First-principles data

B2 IrAl (Pm$\bar{3}$m), averaged over orientations, single crystal with fully diffuse surfaces by r2SCAN+SOC + a Boltzmann size-effect model (remark: not checked against measurements; its bulk resistivity comes from a calculation that missed its lab check) -> thin-film resistivity at 295 K (5 nm thick) 27.0 μΩ cm, thin-film resistivity at 295 K (10 nm thick) 17.5 μΩ cm, thin-film resistivity at 295 K (20 nm thick) 12.0 μΩ cm, thin-film resistivity at 295 K (50 nm thick) 7.89 μΩ cm
bare monoclinic ZrO2(-111), etch step *Zr + *OH + HF(g) → *Zr-F + H2O(g) (HF turning OH into H2O; once the site has reacted with 1 HF), 1.33 nm² cell by r2SCAN+rVV10 (remark: not checked against measurements; no saddle was found; the barrier from the intact adsorbed state is unknown) -> activation barrier (from the start of the path) 0.00 eV, overall barrier (largest rise from any state to a later one, desorption included) 0.77 eV